HISS gives Zn on Ga's site next to a vacancy of N in wurtzite GaN (P63mc) (net spin 1 μB at charge +1 and 0 μB at charge 0) (remark: one charge is never the lowest (negative U); such values missed their lab check) a ΔE_rel at q = +1, initial geometry q = 0 of 0.98 eV, a S_HR in charge state +1, from the geometry of charge state 0 of 39, a ħω_eff, charge state q = +1, along the +1/0 configuration coordinate of 22 meV, a ΔE_rel at q = 0, initial geometry q = +1 of 1.04 eV, a S_HR in charge state 0, from the geometry of charge state +1 of 38 and a ħω_eff, charge state q = 0, along the +1/0 configuration coordinate of 25 meV.

DD-r2SCAN predicts that gold incorporated on the titanium sublattice (Au_Ti) in antiferrodistortive SrTiO3 (overall spin moment 0 μB when the defect charge is -1, 1 μB when it is -2) (remark: one charge is never the lowest (negative U); depends on the cell's size; may include a distortion of the host itself; such values missed their lab check) has a ΔE_rel at q = -1, initial geometry q = -2 of 1.24 eV, a S_HR in charge state -1, from the geometry of charge state -2 of 23, a ħω_eff, charge state q = -1, along the -1/-2 configuration coordinate of 47 meV, a ΔE_rel at q = -2, initial geometry q = -1 of 1.27 eV, a S_HR in charge state -2, from the geometry of charge state -1 of 24 and a ħω_eff, charge state q = -2, along the -1/-2 configuration coordinate of 47 meV.

DFT-HSE06 gives C on Al's site in wurtzite AlN (P63mc) (net spin 1 μB at charge +2 and 0 μB at charge +1) (remark: such values missed their lab check) a ΔE_rel at q = +1, initial geometry q = +2 of 1.42 eV.

DD-r2SCAN predicts that N on O's site in HfSiO4 (I41/amd) (net spin 0 μB at charge +1 and 1 μB at charge 0) (remark: one charge is never the lowest (negative U); the same atoms are lower as another defect; the spin is unsure; a lower electronic state was found; such values missed their lab check) has a ΔE_rel at q = +1, initial geometry q = 0 of 2.22 eV and a ΔE_rel at q = 0, initial geometry q = +1 of 5.33 eV.

DFT-r2SCAN predicts that a beryllium monovacancy (V_Be) in wurtzite BeO (overall spin moment 1 μB when the defect charge is -1, 0 μB when it is -2) (remark: such values missed their lab check) has a ΔE_rel at q = -1, initial geometry q = -2 of 0.65 eV, a S_HR in charge state -1, from the geometry of charge state -2 of 5.6, a ħω_eff, charge state q = -1, along the -1/-2 configuration coordinate of 98 meV, a ΔE_rel at q = -2, initial geometry q = -1 of 0.69 eV, a S_HR in charge state -2, from the geometry of charge state -1 of 5.8 and a ħω_eff, charge state q = -2, along the -1/-2 configuration coordinate of 105 meV.

DD-r2SCAN gives a tungsten–hydrogen defect pair (W_Hf–H_i) in m-HfO2 (net magnetization 1 μB (q = +2), 2 μB (q = +1), metastable geometry for q = +1) (remark: the pair isn't bound at some charges; such values missed their lab check) a ΔE_rel at q = +2, initial geometry q = +1 of 1.01 eV, a S_HR in charge state +2, from the geometry of charge state +1 of 19, a ħω_eff, charge state q = +2, along the +2/+1 configuration coordinate of 47 meV, a ΔE_rel at q = +1, initial geometry q = +2 of 1.04 eV, a S_HR in charge state +1, from the geometry of charge state +2 of 20 and a ħω_eff, charge state q = +1, along the +2/+1 configuration coordinate of 46 meV.

HISS predicts that germanium incorporated on the titanium sublattice (Ge_Ti) in anatase (TiO2) (overall spin moment 1 μB when the defect charge is +1, 0 μB when it is 0) (remark: from an extrapolated curve; such values missed their lab check) has a ΔE_rel at q = +1, initial geometry q = 0 of 1.55 eV and a S_HR in charge state +1, from the geometry of charge state 0 of 34.

DD-r2SCAN gives an oxygen–hydrogen defect pair (O_As–H_i) in zinc-blende GaAs (F-43m) (net magnetization 1 μB (q = +1), 0 μB (q = 0), metastable geometry for q = 0) (remark: one charge is never the lowest (negative U); it has rearranged away from the named sites; such values missed their lab check) a ΔE_rel at q = 0, initial geometry q = +1 of 0.57 eV.

DFT-r2SCAN predicts that lead incorporated on the magnesium sublattice (Pb_Mg) in rock-salt MgO (overall spin moment 1 μB when the defect charge is +1, 0 μB when it is 0) (remark: such values missed their lab check) has a ΔE_rel at q = +1, initial geometry q = 0 of 1.09 eV, a S_HR in charge state +1, from the geometry of charge state 0 of 14, a ħω_eff, charge state q = +1, along the +1/0 configuration coordinate of 76 meV, a ΔE_rel at q = 0, initial geometry q = +1 of 1.16 eV, a S_HR in charge state 0, from the geometry of charge state +1 of 14 and a ħω_eff, charge state q = 0, along the +1/0 configuration coordinate of 79 meV.

DD-r2SCAN gives a copper–hydrogen defect pair (Cu_Zn–H_i) in wurtzite ZnO (overall spin moment 1 μB when the defect charge is +1, 0 μB when it is 0) (remark: such values missed their lab check) a ΔE_rel at q = +1, initial geometry q = 0 of 1.08 eV, a S_HR in charge state +1, from the geometry of charge state 0 of 26, a ħω_eff, charge state q = +1, along the +1/0 configuration coordinate of 37 meV, a ΔE_rel at q = 0, initial geometry q = +1 of 0.89 eV, a S_HR in charge state 0, from the geometry of charge state +1 of 31 and a ħω_eff, charge state q = 0, along the +1/0 configuration coordinate of 24 meV.

HISS gives a magnesium–vacancy defect pair (Mg_Zn–V_Zn) in monoclinic InGaZnO4 (P2/m) (ordered cation arrangement, net magnetization 1 μB (q = -1), 0 μB (q = -2)) (remark: one charge is never the lowest (negative U); such values missed their lab check) a ΔE_rel at q = -1, initial geometry q = -2 of 1.37 eV, a S_HR in charge state -1, from the geometry of charge state -2 of 50, a ħω_eff, charge state q = -1, along the -1/-2 configuration coordinate of 24 meV, a ΔE_rel at q = -2, initial geometry q = -1 of 1.62 eV, a S_HR in charge state -2, from the geometry of charge state -1 of 45 and a ħω_eff, charge state q = -2, along the -1/-2 configuration coordinate of 33 meV.

DFT-HSE06 predicts that tungsten incorporated on the aluminum sublattice (W_Al) in cubic AlSb (F-43m) (remark: unreliable, as a larger cell changes the relaxation energy greatly) has a lattice relaxation energy for electron capture by the +1 charge state of 0.15 eV.

DFT-HSE06 predicts that a vacancy–hydrogen defect pair (V_Si–H_i) in beta-Si3N4 (overall spin moment 1 μB when the defect charge is 0, 0 μB when it is -1) (remark: from an extrapolated curve; such values missed their lab check) has a ΔE_rel at q = 0, initial geometry q = -1 of 0.80 eV and a S_HR in charge state 0, from the geometry of charge state -1 of 10.

DFT-HSE06 gives rhenium incorporated on the cadmium sublattice (Re_Cd) in zinc-blende CdTe (net magnetization 0 μB (q = +1), 1 μB (q = 0), metastable geometry for q = 0) (remark: a lower electronic state was found; such values missed their lab check) a ΔE_rel at q = +1, initial geometry q = 0 of 0.24 eV, a S_HR in charge state +1, from the geometry of charge state 0 of 25, a ħω_eff, charge state q = +1, along the +1/0 configuration coordinate of 9 meV, a ΔE_rel at q = 0, initial geometry q = +1 of 0.23 eV, a S_HR in charge state 0, from the geometry of charge state +1 of 24 and a ħω_eff, charge state q = 0, along the +1/0 configuration coordinate of 9 meV.

DD-RSH-CAM predicts that calcium incorporated on the germanium sublattice (Ca_Ge) in zinc-blende GeSi (F-43m) (remark: not converged with the cell's size; a charge may not be stable; unreliable, as a larger cell changes the relaxation energy greatly) has a Franck-Condon shift d_FC for capture of a hole by a center of charge -2 of 0.26 eV.

DFT-HSE06 gives a germanium–vacancy defect pair (Ge_Si–V_O) in low quartz (SiO2) (overall spin moment 0 μB when the defect charge is +2, 1 μB when it is +1) (remark: one charge is never the lowest (negative U); an unsure charge correction; such values missed their lab check) a ΔE_rel at q = +2, initial geometry q = +1 of 2.10 eV and a ΔE_rel at q = +1, initial geometry q = +2 of 3.10 eV.

DD-r2SCAN gives a zinc–sodium defect pair (Zn_Si–Na_i) in diamond cubic Si (Fd-3m) (overall spin moment 1 μB when the defect charge is 0, 0 μB when it is -1) (remark: such values missed their lab check) a ΔE_rel at q = 0, initial geometry q = -1 of 0.08 eV, a S_HR in charge state 0, from the geometry of charge state -1 of 4.6, a ħω_eff, charge state q = 0, along the 0/-1 configuration coordinate of 18 meV, a ΔE_rel at q = -1, initial geometry q = 0 of 0.19 eV, a S_HR in charge state -1, from the geometry of charge state 0 of 7.1 and a ħω_eff, charge state q = -1, along the 0/-1 configuration coordinate of 27 meV.

DFT-r2SCAN predicts that Co on La's site in hexagonal La2O3 (P-3m1) (net spin 2 μB at charge -2 and 1 μB at charge -3) (remark: it has rearranged away from the named sites; such values missed their lab check) has a ΔE_rel at q = -2, initial geometry q = -3 of 0.99 eV, a S_HR in charge state -2, from the geometry of charge state -3 of 34, a ħω_eff, charge state q = -2, along the -2/-3 configuration coordinate of 23 meV and a ħω_eff, charge state q = -3, along the -2/-3 configuration coordinate of 25 meV.

DD-r2SCAN predicts that interstitial Fe in α-Al2O3 (R-3c) (net spin 0 μB at charge +2 and 1 μB at charge +1, in a metastable form at charge +1) (remark: the spin is unsure; a lower electronic state was found; such values missed their lab check) has a ΔE_rel at q = +2, initial geometry q = +1 of 1.73 eV, a S_HR in charge state +2, from the geometry of charge state +1 of 20, a ħω_eff, charge state q = +2, along the +2/+1 configuration coordinate of 80 meV, a ΔE_rel at q = +1, initial geometry q = +2 of 1.77 eV, a S_HR in charge state +1, from the geometry of charge state +2 of 21 and a ħω_eff, charge state q = +1, along the +2/+1 configuration coordinate of 79 meV.

DFT-r2SCAN gives Mg on Si's site next to Si on C's site in 4H-SiC (P63mc) (on the quasi-cubic site of C and the quasi-cubic site of Si, net spin 1 μB at charge -1 and 0 μB at charge -2) (remark: the pair isn't bound at some charges; such values missed their lab check) a ΔE_rel at q = -1, initial geometry q = -2 of 0.30 eV, a S_HR in charge state -1, from the geometry of charge state -2 of 4.6, a ħω_eff, charge state q = -1, along the -1/-2 configuration coordinate of 55 meV, a ΔE_rel at q = -2, initial geometry q = -1 of 0.30 eV, a S_HR in charge state -2, from the geometry of charge state -1 of 4.5 and a ħω_eff, charge state q = -2, along the -1/-2 configuration coordinate of 57 meV.

DFT-r2SCAN predicts that carbon incorporated on the oxygen sublattice (C_O) in monoclinic ZrO2 (on O bonded to 3 Zr at 2.09 Å on average, magnetization 1 μB per cell at charge +5 and 0 μB per cell at charge +4, not the lowest-energy form at charge +4) (remark: it has rearranged away from the named sites; one charge is never the lowest (negative U); such values missed their lab check) has a ΔE_rel at q = +5, initial geometry q = +4 of 1.59 eV, a S_HR in charge state +5, from the geometry of charge state +4 of 41, a ħω_eff, charge state q = +5, along the +5/+4 configuration coordinate of 35 meV, a ΔE_rel at q = +4, initial geometry q = +5 of 1.51 eV, a S_HR in charge state +4, from the geometry of charge state +5 of 31 and a ħω_eff, charge state q = +4, along the +5/+4 configuration coordinate of 45 meV.

HISS predicts that Fe on Si's site in Si2N2O (Cmc21) (net spin 3 μB at charge +1 and 4 μB at charge 0) (remark: the spin is unsure; such values missed their lab check) has a ΔE_rel at q = +1, initial geometry q = 0 of 0.86 eV, a S_HR in charge state +1, from the geometry of charge state 0 of 12, a ħω_eff, charge state q = +1, along the +1/0 configuration coordinate of 63 meV, a ΔE_rel at q = 0, initial geometry q = +1 of 0.97 eV, a S_HR in charge state 0, from the geometry of charge state +1 of 12 and a ħω_eff, charge state q = 0, along the +1/0 configuration coordinate of 70 meV.

DD-r2SCAN predicts that a scandium–vacancy defect pair (Sc_Hf–V_O) in HfZrO4 (Pc) (on the O sublattice with 2 Hf and 2 Zr neighbours, average bond length 2.19 Å, total magnetization 0 μB for q = -1 and 1 μB for q = -2) (remark: the pair isn't bound at some charges; from an extrapolated curve; such values missed their lab check) has a ΔE_rel at q = -2, initial geometry q = -1 of 0.74 eV and a S_HR in charge state -2, from the geometry of charge state -1 of 18.

HISS predicts that Pd on In's site in bixbyite In2O3 (Ia-3) (on the In site with 6 O neighbours at a mean 2.18 Å, net spin 0 μB at charge +1 and 1 μB at charge 0) (remark: such values missed their lab check) has a ΔE_rel at q = +1, initial geometry q = 0 of 1.37 eV, a S_HR in charge state +1, from the geometry of charge state 0 of 26, a ħω_eff, charge state q = +1, along the +1/0 configuration coordinate of 49 meV, a ΔE_rel at q = 0, initial geometry q = +1 of 1.38 eV, a S_HR in charge state 0, from the geometry of charge state +1 of 33 and a ħω_eff, charge state q = 0, along the +1/0 configuration coordinate of 39 meV.

HISS predicts that As on Se's site in zinc-blende ZnSe (F-43m) (net spin 0 μB at charge +1 and 1 μB at charge 0) (remark: a lower electronic state was found; such values missed their lab check) has a ΔE_rel at q = +1, initial geometry q = 0 of 0.66 eV and a ΔE_rel at q = 0, initial geometry q = +1 of 2.50 eV.

DFT-HSE06 gives a sulfur–hydrogen defect pair (S_O–H_i) in monoclinic Ga2O3 (O sublattice position coordinated by 3 Ga atoms, mean separation 1.91 Å, total spin magnetization 0 μB (charge state +3), 1 μB (charge state +2)) (remark: a lower electronic state was found; one charge is never the lowest (negative U); the pair isn't bound at some charges; from an extrapolated curve; such values missed their lab check) a ΔE_rel at q = +2, initial geometry q = +3 of 2.50 eV.

HISS predicts that the hydrogen interstitial (H_i) in zinc-blende ZnS (F-43m) (overall spin moment 0 μB when the defect charge is +1, 1 μB when it is 0) (remark: a lower electronic state was found; one charge is never the lowest (negative U); such values missed their lab check) has a ΔE_rel at q = +1, initial geometry q = 0 of 3.56 eV.

HISS predicts that N on O's site in cubic Y2O3 (Ia-3) (net spin 1 μB at charge +2 and 0 μB at charge +1) (remark: one charge is never the lowest (negative U); the spin is unsure; such values missed their lab check) has a ΔE_rel at q = +2, initial geometry q = +1 of 1.42 eV, a S_HR in charge state +2, from the geometry of charge state +1 of 28, a ħω_eff, charge state q = +2, along the +2/+1 configuration coordinate of 46 meV, a ΔE_rel at q = +1, initial geometry q = +2 of 1.35 eV, a S_HR in charge state +1, from the geometry of charge state +2 of 30 and a ħω_eff, charge state q = +1, along the +2/+1 configuration coordinate of 41 meV.

DD-r2SCAN gives S on O's site in rutile SnO2 (P42/mnm) (net spin 0 μB at charge +6 and 1 μB at charge +5, in a metastable form at charge +5) (remark: it has rearranged away from the named sites; one charge is never the lowest (negative U); the same atoms are lower as another defect; an unsure charge correction; from an extrapolated curve; such values missed their lab check) a ΔE_rel at q = +5, initial geometry q = +6 of 2.82 eV.

r2SCAN+rVV10 with HSE06 band edges predicts that cobalt incorporated on the molybdenum sublattice (Co_Mo) in 2H-MoTe2 (remark: unreliable, as a larger cell changes the relaxation energy greatly; this method missed its lab check on levels) has a Franck-Condon shift d_FC for capture of a hole by a center of charge -1 of 0.03 eV.

r2SCAN with HSE06 band edges predicts that the tantalum interstitial (Ta_i) in Ge-I (remark: an unsure finite-size correction; a lower state may be missing; unreliable, as a larger cell changes the relaxation energy greatly; this method missed its lab check on levels) has a Franck-Condon shift d_FC for capture of a hole by a center of charge 0 of 0.20 eV.

DFT-HSE06 gives arsenic incorporated on the selenium sublattice (As_Se) in wurtzite CdSe (P63mc) (remark: unreliable, as a larger cell changes the relaxation energy greatly; not checked against measurements) a lattice relaxation energy for electron capture by the 0 charge state of 0.34 eV.